TiS2 (space group I41/amd), Sn substituting for Ti, 1 in 8
functional: r2SCAN meta-GGA
substitution energy: 3.56 eV

SrCa₅Zn₄Ga₂ (space group P3m1)
functional: AM05
remark: doubtful: it includes the strain energy of another functional's geometry
energy of mixing from Ca3Zn2Ga and Sr3Zn2Ga in the P-3m1 structure: 8.400 meV/atom